Computed values

Calculations on a complex of a zirconium substitutional on hafnium and a tantalum substitutional on hafnium (Zr_Hf–Ta_Hf) in monoclinic hafnium oxide (charge 0, spin 1/2, about C1 symmetry, nucleus: Hf with 7 O at 2.05 to 2.25 Å, 4.04 Å from the atom with the most spin) with PBEsol on HSE06 geometries (remark: hardly checked against measurements for such a metal; the isotropic part lacks core polarization) yield an isotropic ¹⁷⁷Hf hyperfine coupling a of 7.22 MHz and an axial ¹⁷⁷Hf hyperfine coupling b (A∥ = a + 2b) of 0.63 MHz.
Calculations on a complex of a lanthanum substitutional on zirconium and an aluminum substitutional on hafnium (La_Zr–Al_Hf) in HZO in Pc (polar orthorhombic phase, Hf and Zr in alternate (001) planes, charge -1, spin 1/2, about C1 symmetry, nucleus: Hf with 7 O at 2.02 to 2.35 Å, 3.65 Å from the atom with the most spin) with DD-PBE0 on HSE06 geometries (remark: this charge is never the stable one; the isotropic part lacks core polarization) yield an isotropic ¹⁷⁷Hf hyperfine coupling a of -5.39 MHz and an axial ¹⁷⁷Hf hyperfine coupling b (A∥ = a + 2b) of 1.15 MHz.
With r2SCAN on HSE06 geometries, we obtain for a complex of a hafnium substitutional on gallium and a beryllium substitutional on gallium (Hf_Ga–Be_Ga) in beta-gallium oxide (charge +1, spin 1/2, on the Ga site with 4 O at a mean 1.84 Å and the Ga site with 6 O at a mean 2.00 Å, about C1 symmetry, nucleus: Hf with 6 O at 2.02 to 2.13 Å, part of the defect, 4.68 Å from the atom with the most spin) (remark: the isotropic part lacks core polarization) an isotropic ¹⁷⁷Hf hyperfine coupling a of 0.06 MHz and an axial ¹⁷⁷Hf hyperfine coupling b (A∥ = a + 2b) of 0.04 MHz.